Calculated properties

cubic PbRbI3 (Pm-3m) / RPBE / electron effective mass m*: 0.20 m₀